Computed values

Formula & Symmetry & Case & Method & Remark & Result \\
\hline
PbCs$_{2}$Ge & P-42c, tetragonal & temperature: 300 & r²SCAN & - & r2SCAN-BTE phonon thermal conductivity at 300 K, maximised over all directions 0.17 W/(m·K); Tr(κ$_{L}$)/3 of the isotopically pure material at 300 K (BTE, r2SCAN functional) 0.17 W/(m·K); 4ph scattering rate Γ$_{4ph}$ normalised by the total rate for heat-carrying modes at 300 K (BTE with r2SCAN force constants) 9.2 %; MFP below which phonons contribute 50% of κ$_{lat}$ at 300 K (r²SCAN, BTE) 19.3 nm; lattice thermal conductivity along the a axis at 300 K from the Boltzmann transport equation with r2SCAN 0.17 W/(m·K); lattice thermal conductivity along the b axis at 300 K (BTE, r2SCAN) 0.17 W/(m·K) \\
Ta$_{11}$HfC$_{6}$ & P-3m1, trigonal & - & r²SCAN & - & cell volume per atom 13.9 Å³/atom \\
(331)-oriented Ni$_{2}$Tl$_{2}$O$_{7}$ surface & Fd-3m, cubic & no spin & r²SCAN+U & may be polar & γ$_{surf}$ 1.29 J/m^2 \\
SnMgScLi$_{2}$Sb & P3m1, trigonal & - & Boltzmann equation in r²SCAN & - & coherence fraction κ$_{C}$/(κ$_{P}$ + κ$_{C}$) at 300 K from r2SCAN BTE calculations 8.25 %; average phonon linewidth-to-frequency ratio at 300 K from the Boltzmann transport equation with r2SCAN 3.92 % \\